Calculated properties

| Crystal | Case | Method | Shortest bond from adsorbate C to surface Ir [Å] | C-H bond length within the adsorbate [Å] |
|---|---|---|---|---|
| O-precovered Ir(111) (5.8 O per nm²) with adsorbed CH | surface cell area 1.03 nm² | rev-vdW-DF2 | 2.01 | 1.10 |